Simulation summary

When an Au1 Ba1 Ge2(001) slab (space group Cmcm) (film 4.5 angstroms in thickness) is calculated with PBEsol, the surface energy is 0.78 J/m2. When a Ca1 H1 Sb1 Zn1(11-20) slab (space group R-3m) (film 4.3 angstroms in thickness) is calculated with MACE-MPA-0 (machine-learned potential), the surface energy is 0.44 J/m2. We ran HSE06 on a pyroxene-type BiGaO3(001) slab (film 14.9 angstroms in thickness) and found that its surface energy is 1.37 J/m2. When a Ca1 Nb1 O3(11-20) slab (space group R3c) (film 8.3 angstroms in thickness) is calculated with HISS (remark: doubtful: it includes the strain energy of another functional's geometry), the surface energy is 1.19 J/m2. We ran r2SCAN on an Al2 In3 N2 P3(010) slab (space group Imm2) (film 3.8 angstroms in thickness) and found that its surface energy is 0.76 J/m2. When an In1 S2 Sc1(11-20) slab (space group P6_3/mmc) (film 3.7 angstroms in thickness) is calculated with HSE06, the surface energy is 0.40 J/m2. We ran r2SCAN on a Pb1 Se1(10-10) slab (space group P6_3/mmc) (film 10.9 angstroms in thickness) and found that its surface energy is 0.33 J/m2. We ran MACE-MPA-0 (machine-learned potential) on an Al1 Ge1 O3(10-10) slab (space group P-31m) (film 8.4 angstroms in thickness) and found that its surface energy is 1.01 J/m2. When a Cl1 Cu1 I1(100) slab (space group P-1) (film 12.1 angstroms in thickness) is calculated with HISS (remark: doubtful: it includes the strain energy of another functional's geometry), the surface energy is 0.28 J/m2. When the (001) surface of Ti3Ga2N (space group P4132) (6.8 Å film) is calculated with HSE06 (remark: doubtful: it includes the strain energy of another functional's geometry), the surface energy is 2.16 J/m2. We ran HISS on a B1 Ca1 Si1(11-20) slab (space group P-6m2) (film 10.6 angstroms in thickness) (remark: doubtful: it includes the strain energy of another functional's geometry) and found that its surface energy is 1.61 J/m2. We ran PBEsol on a Ga2 Mn2 Sn1(0001) slab (space group P-3m1) (film 14.9 angstroms in thickness) and found that its surface energy is 1.71 J/m2. We ran r2SCAN on the (100) surface of Sr2CoWO6 (space group I4/m) (11.0 Å film) (remark: not the ground state) and found that its surface energy is 1.21 J/m2. We ran r2SCAN on a Cd1 Hg2 S4 Zn1(11-20) slab (space group P3m1) (film 10.1 angstroms in thickness) and found that its surface energy is 0.28 J/m2. When a Ba4 In1 Mg1(110) slab (space group P4/mmm) (film 12.0 angstroms in thickness) is calculated with r2SCAN, the surface energy is 0.40 J/m2. We ran PBEsol on the (11-20) surface of Mg4Pd3Au (space group R-3m) (9.0 Å film) and found that its surface energy is 1.16 J/m2. We ran HSE06 on a Mg1 Ti5(11-20) slab (space group P-6m2) (film 8.8 angstroms in thickness) (remark: doubtful: it includes the strain energy of another functional's geometry) and found that its surface energy is 1.77 J/m2. We ran PBEsol on a C1 N3 Zr4(11-20) slab (space group P-3m1) (film 4.8 angstroms in thickness) and found that its surface energy is 2.89 J/m2. We ran r2SCAN+D3(BJ)-ATM on a Ga2 Ge1 Rh2(10-10) slab (space group P-3m1) (film 7.2 angstroms in thickness) and found that its surface energy is 1.67 J/m2. We ran HSE06 on the (100) surface of Ca2CuFeO3Se (space group P4/nmm) (9.5 Å film) (remark: doubtful: it includes the strain energy of another functional's geometry) and found that its surface energy is 0.84 J/m2. We ran HSE12s on the (101) surface of PtAu (space group P4/nmm) (10.6 Å film) (remark: doubtful: it includes the strain energy of another functional's geometry) and found that its surface energy is 1.27 J/m2. We ran r2SCAN on a Ca1 Ga2 Ni1(001) slab (space group Cmcm) (film 6.9 angstroms in thickness) and found that its surface energy is 1.20 J/m2. We ran r2SCAN+rVV10+SOC on an Al2 Mo1 Ti3(10-10) slab (space group P-3m1) (film 11.6 angstroms in thickness) (remark: doubtful: it includes the strain energy of another functional's geometry) and found that its surface energy is 2.63 J/m2. When an Al5 Co4 V1(101) slab (space group P4/mmm) (film 8.3 angstroms in thickness) is calculated with r2SCAN (remark: doubtful), the surface energy is 2.48 J/m2. We ran r2SCAN on an Au1 Fe2 Pd3(110) slab (space group P4/mmm) (film 3.9 angstroms in thickness) and found that its surface energy is 1.70 J/m2. When a Bi1 Co1 Zr3(100) slab (space group P2_1/m) (film 13.5 angstroms in thickness) is calculated with HSE06 (remark: doubtful: it includes the strain energy of another functional's geometry), the surface energy is 1.08 J/m2. When an As1 Ba2 Ga1 Pd6(10-10) slab (space group R-3m) (film 7.6 angstroms in thickness) is calculated with r2SCAN, the surface energy is 0.94 J/m2. When an Al2 C1(11-20) slab (space group P-3m1) (film 7.7 angstroms in thickness) is calculated with LDA (remark: doubtful: it includes the strain energy of another functional's geometry), the surface energy is 2.10 J/m2. When an Au1 W1(110) slab (space group Pm-3m) (film 18.1 angstroms in thickness) is calculated with LDA (remark: doubtful: it includes the strain energy of another functional's geometry), the surface energy is 0.15 J/m2. We ran SevenNet-0 (machine-learned potential) on an Ag4 Pt5(110) slab (space group I4/mmm) (film 12.0 angstroms in thickness) and found that its surface energy is 1.32 J/m2. When an O′3-type Na3SbCo2O6(010) slab (film 9.1 angstroms in thickness) is calculated with HISS (remark: doubtful: it includes the strain energy of another functional's geometry), the surface energy is 0.86 J/m2. We ran r2SCAN+rVV10 on an Al3 Co1 Sn2 Y3(10-10) slab (space group P-62m) (film 18.6 angstroms in thickness) and found that its surface energy is 1.23 J/m2.